DFT results

Within LDA, ScCuRbN2 (space group P-4m2) is found to have a V/N of 18 Å³ per atom. Within WC, copper aluminum ditelluride (CuAlTe2) (space group Amm2) is found to have a density of states N(E) averaged over approximately E_F ± 0.2 eV of 0.245 states/eV per atom and an average band velocity magnitude at E_F of 8.747 10⁵ m/s. Within PBE, Fe2Co2Pd3Ni (space group P2/m) is found to have a total magnetic moment per atom of 1.4 μB/atom. GaInHgTe4 (space group Aem2) was studied in PBEsol (remark: doubtful: the gap is so narrow that the bands may be inverted), where its CBM effective mass equals 0.06 m_e.